Computed values

Ca2Pd2CoNiP4 (C222)
functional: HSE
mean density of states in a window of roughly ±0.4 eV centred on EF: 0.267 states/eV per atom
spin polarization P close to the Fermi level: 3.64 %
highest Γ-point phonon frequency of the simulation cell: 417.7 cm^-1
largest local spin magnetic moment μ_spin: 2.018 μB
excess enthalpy over a mechanical mixture of I-4m2 CaPdNiP2 and I-4m2 CaPdCoP2: 2.901 meV/atom

ordered Cs0.25Rb0.25Li0.5Br0.25Cl0.75 (Cm, #8)
functional: GGA-PBEsol
CBM effective mass: 0.42 m_0

Fr2AsOF5 (I4mm, #107)
functional: HSE
calculated band gap Eg: 5.1 eV

SnZnSe2 (R3m, #160), P = 4 GPa
functional: HSE06+D3(BJ)
calculated band gap Eg: 0.4 eV

RbBaBi (P4/nmm)
functional: GGA-PBEsol
remark: doubtful
mean electronic dielectric constant ε∞: 6.587
Tr(κL)/3 at 300 K: 0.944 W m⁻¹ K⁻¹
κL (⊥ c, 300 K): 1.036 W m⁻¹ K⁻¹
c-axis lattice thermal conductivity at 300 K: 0.760 W m⁻¹ K⁻¹
average κL at 300 K (isotopically pure): 0.945 W m⁻¹ K⁻¹
orientationally averaged refractive index in the long-wavelength limit: 2.566

Ba2CdGa2O6 (C2/m, #12)
functional: HISS
CBM effective mass: 0.38 m_0

CaRhPtO6 (P312, #149)
functional: HSE
remark: without LO-TO splitting
highest optical phonon frequency at Γ: 675 cm^-1

Ca2Pb3O8 (C2/m), at 5 GPa
functional: MACE-MPA-0+D3(BJ) (machine-learned potential)
cell volume per atom: 15 Å³ per atom

MnIr2 (Cmmm)
functional: r²SCAN
mean density of states in a window of roughly ±0.2 eV centred on EF: 0.935 states/eV per atom
spin polarization P close to the Fermi level: 55.04 %
largest local spin magnetic moment μ_spin: 3.458 μB

Ga2H2IBr3 (P3m1, #156)
functional: optB88-vdW
mean density of states in a window of roughly ±0.2 eV centred on EF: 0.547 states/eV per atom

Nb2SiP (P4mm, #99)
functional: PET-OMat-S (machine-learned potential)
lowest optical-branch frequency at the BZ center (negative for an imaginary mode): 119.8 cm^-1

ordered Cd0.5Hg0.5Se0.5Te0.5 (R3m, #160)
functional: PET-OMAD-S (machine-learned potential)
lowest optical-branch frequency at the BZ center (negative for an imaginary mode): 18.23 cm^-1

Ta5VCN5 (P3m1, #156)
functional: GGA-PBEsol
calculated band gap Eg: 0.0 eV

ordered ScNiGe0.5Si0.5 (P-6m2, #187)
functional: r²SCAN+SOC
calculated band gap Eg: 0.0 eV

Ta2Nb2AsBi3 (Pmm2, #25)
functional: r²SCAN
remark: without LO-TO splitting
highest optical phonon frequency at Γ: 229 cm^-1

BaMg2Bi2O8 (R-3, #148)
functional: GW (G₀W₀@HSE06)
calculated lowest direct band-gap energy E_dir: 3.284 eV

In2Ga2P3Bi (R3m, #160)
functional: HSE
calculated band gap Eg: 0.0 eV

Ti4C (I41/amd)
functional: vdW-DF3-opt2
mean density of states in a window of roughly ±0.2 eV centred on EF: 1.158 states/eV per atom

ordered In0.25Ga0.75P0.5Sb0.5 (P-4m2, #115)
functional: PET-OMAD-S (machine-learned potential)
cell volume per atom: 25 Å³ per atom

sodium metaborate (Cmc21, #36), -1.5% [010] uniaxial strain
functional: HSE
calculated band gap Eg: 5.9 eV

SrNi3Si2 (P6/mmm, #191)
functional: SevenNet-0 (machine-learned potential)
remark: without LO-TO splitting
highest optical phonon frequency at Γ: 351 cm^-1

Ba2Ag2Bi2Se5S (Pm)
functional: MACE-MPA-0+D3(BJ) (machine-learned potential)
cell volume per atom: 28 Å³ per atom

Mg4PtAu3Ga2 (C2, #5)
functional: GGA-PBEsol
mean density of states in a window of roughly ±0.4 eV centred on EF: 0.325 states/eV per atom
highest Γ-point phonon frequency of the simulation cell: 283.7 cm^-1
excess enthalpy over a mechanical mixture of Immm Mg2Pt2Ga and Immm Mg2Au2Ga: -0.739 meV/atom

MnFeGa2 (P4/mmm, #123)
functional: HSE
calculated band gap Eg: 0.0 eV

Heusler TiRu2Ga
functional: LDA
lowest optical-branch frequency at the BZ center (negative for an imaginary mode): 189.5 cm^-1

MgZnHg4Se4Te2 (Cm, #8), P = 8 GPa
functional: TASK
calculated band gap Eg: 1.3 eV

BZO (I4/mcm, #140), shear strain of +3% between the [110] and [001] directions
functional: LDA
strain energy per atom: 3.138 meV/atom
shear stress σs: 2.520 GPa

MoTaSnSe6 (P3m1, #156)
functional: rVV10
remark: without LO-TO splitting
highest optical phonon frequency at Γ: 260 cm^-1

tetragonal Mn3Ge
functional: GGA-PBEsol
remark: not the ground state
cell volume per atom: 12 Å³ per atom

GeSiN2O (Cm, #8), (001) plane strained biaxially by +1%
functional: GGA-PBEsol
calculated lowest direct band-gap energy E_dir: 3.737 eV

Au2ZnSiS4 (Pmn21, #31)
functional: HSE
calculated band gap Eg: 2.4 eV

La2S2BrI (Pmm2)
functional: HSE06+D3
cell volume per atom: 37 Å³ per atom